Q: What does r²SCAN give for Pt8Rh2Sb [C2/m]?
A: The sizes of spin moments (with spin-orbit coupling, Rh) is 0.67 μB, the sizes of spin moments (with spin-orbit coupling, Pt) is 0.14 μB and the net spin moment (with spin-orbit coupling) is 2.40 μB per formula unit.

Q: What does r²SCAN give for Fe2NiPt5 [Pbam]?
A: The sizes of spin moments (with spin-orbit coupling, Fe) is 3.51 μB, the sizes of spin moments (with spin-orbit coupling, Ni) is 1.01 μB, the sizes of spin moments (with spin-orbit coupling, Pt) is 0.45 μB and the net spin moment (with spin-orbit coupling) is 9.94 μB per formula unit.

Task: estimate the r²SCAN result for Cm(OH)3 [P6_3/m].
Answer: sizes of spin moments (with spin-orbit coupling, Cm) 6.39 μB

Q: What does r2SCAN+rVV10 give for PuBrCl2 [Cc]?
A: The sizes of spin moments (with spin-orbit coupling, Pu) is 4.54 μB and the net spin moment (with spin-orbit coupling) is 4.86 μB per formula unit.

Task: estimate the r²SCAN result for Pt5Ni4Mo [P4/mmm].
Answer: sizes of spin moments (with spin-orbit coupling, Ni) 0.91 μB

Q: What does r2SCAN+U+rVV10 give for CrHI4 [C2/c]?
A: The sizes of spin moments (with spin-orbit coupling, Cr) is 3.19 μB and the net spin moment (with spin-orbit coupling) is 3.02 μB per formula unit.

Task: estimate the r²SCAN result for Ir2Fe [Cm].
Answer: sizes of spin moments (with spin-orbit coupling, Fe) 3.13 μB and sizes of spin moments (with spin-orbit coupling, Ir) 0.10 μB

Q: What does r2SCAN+U+rVV10 give for WHBr6 [P-1]?
A: The sizes of spin moments (with spin-orbit coupling, W) is 0.70 μB.